Computed values

crystal & space group & theory & atomic volume [Å^3/atom] \\
\hline
CrBO$_4$ & I$\bar{4}$ & DFT-r2SCAN & 12.3 \\